Hf2InGa (No. 123) | HISS (remark: doubtful) | mean carrier speed at the Fermi energy: 6.400 10⁵ m/s